Simulation summary

* zinc-blende GaSb, -2.4% biaxial strain parallel to (001): DFT-LDA lowest Γ-point phonon frequency excluding acoustic modes (imaginary reported as negative) 237.7 cm^-1
* ε-FeSi, pressurized to 12 GPa: r²SCAN lowest Γ-point phonon frequency excluding acoustic modes (imaginary reported as negative) 244.2 cm^-1
* Mn₇Ru in Im-3m, No. 229: HSE (remark: doubtful) lowest Γ-point phonon frequency excluding acoustic modes (imaginary reported as negative) -36.16 cm^-1
* CoPtPd₂ in Pmm2, No. 25: EAM (force field) lowest Γ-point phonon frequency excluding acoustic modes (imaginary reported as negative) 85.22 cm^-1
* Cd₂SnSe₃ in P-3m1, No. 164: MACE-MPA-0 (machine-learned potential) lowest Γ-point phonon frequency excluding acoustic modes (imaginary reported as negative) 33.36 cm^-1
* SrNiSn₂Ge in I4mm, No. 107: HISS lowest Γ-point phonon frequency excluding acoustic modes (imaginary reported as negative) 86.48 cm^-1
* rock-salt LuBi, -1% [001] uniaxial strain: GGA-PBEsol lowest Γ-point phonon frequency excluding acoustic modes (imaginary reported as negative) 119.3 cm^-1
* AgC₂N₃ in Cmcm, No. 63: PET-MAD-S 1.6+D3(BJ) (machine-learned potential) lowest Γ-point phonon frequency excluding acoustic modes (imaginary reported as negative) 21.72 cm^-1
* NiMoH6 in R-3m: HSE lowest Γ-point phonon frequency excluding acoustic modes (imaginary reported as negative) -405.2 cm^-1
* Mn₄HgGaC₂ in P-6m2, No. 187: MACE-MPA-0 (machine-learned potential) lowest Γ-point phonon frequency excluding acoustic modes (imaginary reported as negative) 45.55 cm^-1
* Ag₂ZnSnSeTe₃ in Cm, No. 8: MACE-MPA-0 (machine-learned potential) lowest Γ-point phonon frequency excluding acoustic modes (imaginary reported as negative) 35.52 cm^-1
* Fe₃CoNi₈ in Cmmm, No. 65: PET-OMat-S (machine-learned potential) lowest Γ-point phonon frequency excluding acoustic modes (imaginary reported as negative) 104.0 cm^-1
* CoAg2Cu2 in I4/mmm: DFT-LDA lowest Γ-point phonon frequency excluding acoustic modes (imaginary reported as negative) 89.30 cm^-1
* Ba₂SrTlO in P4/mmm, No. 123: HSE lowest Γ-point phonon frequency excluding acoustic modes (imaginary reported as negative) 46.57 cm^-1
* Lu6TaO12 in R-3: MACE-MPA-0 (machine-learned potential) lowest Γ-point phonon frequency excluding acoustic modes (imaginary reported as negative) 78.48 cm^-1
* Sc2CoIn8 in P4/mmm: MACE-MPA-0 (machine-learned potential) lowest Γ-point phonon frequency excluding acoustic modes (imaginary reported as negative) 48.61 cm^-1
* C₂₀H₁₂As₄S₄ in C2/c, No. 15: HSE06+D3(BJ) lowest Γ-point phonon frequency excluding acoustic modes (imaginary reported as negative) 10.98 cm^-1
* BTl₃Al₃Sb₇ in R3m, No. 160: SevenNet-l3i5 (machine-learned potential) lowest Γ-point phonon frequency excluding acoustic modes (imaginary reported as negative) 13.41 cm^-1
* CoNi2Sb8 in P-1: MACE-MPA-0 (machine-learned potential) lowest Γ-point phonon frequency excluding acoustic modes (imaginary reported as negative) 48.79 cm^-1
* Sr4Rh3P in Pmm2: HSE lowest Γ-point phonon frequency excluding acoustic modes (imaginary reported as negative) 26.53 cm^-1
* PdSBr in C2/m, No. 12: rev-vdW-DF2 lowest Γ-point phonon frequency excluding acoustic modes (imaginary reported as negative) 46.89 cm^-1
* Pt2Pd2Ni5 in C2/m: EAM (force field) lowest Γ-point phonon frequency excluding acoustic modes (imaginary reported as negative) 84.30 cm^-1
* Mn4AlC2As in P-6m2, spins ferromagnetic: HSE (remark: doubtful) lowest Γ-point phonon frequency excluding acoustic modes (imaginary reported as negative) 72.70 cm^-1
* NbCrMo₆ in P4/mmm, No. 123: PET-OMat-S (machine-learned potential) lowest Γ-point phonon frequency excluding acoustic modes (imaginary reported as negative) 140.0 cm^-1
* La4RuZn3 in Pmm2: SevenNet-l3i5 (machine-learned potential) lowest Γ-point phonon frequency excluding acoustic modes (imaginary reported as negative) -25.08 cm^-1
* LiBiO₂ in P2₁/m, No. 11: rev-vdW-DF2 lowest Γ-point phonon frequency excluding acoustic modes (imaginary reported as negative) 67.10 cm^-1
* Cu6S5Se in R3m: PET-OMAD-S (machine-learned potential) lowest Γ-point phonon frequency excluding acoustic modes (imaginary reported as negative) 30.43 cm^-1
* CBrN in P4/nmm, No. 129: HSE06+D3 lowest Γ-point phonon frequency excluding acoustic modes (imaginary reported as negative) 42.46 cm^-1
* LaCrH6 in R-3m: HSE (remark: not the ground state) lowest Γ-point phonon frequency excluding acoustic modes (imaginary reported as negative) 109.6 cm^-1
* PdTl₂F₆ in P-3m1, No. 164: GGA-PBEsol lowest Γ-point phonon frequency excluding acoustic modes (imaginary reported as negative) 37.90 cm^-1
* Ru₃Ir₂Co₅ in P3m1, No. 156: PET-OMat-S (machine-learned potential) lowest Γ-point phonon frequency excluding acoustic modes (imaginary reported as negative) 40.15 cm^-1
* hexagonal K₃Bi in P6₃/mmc, No. 194, pressurized to 2 GPa: DFT-LDA lowest Γ-point phonon frequency excluding acoustic modes (imaginary reported as negative) 30.88 cm^-1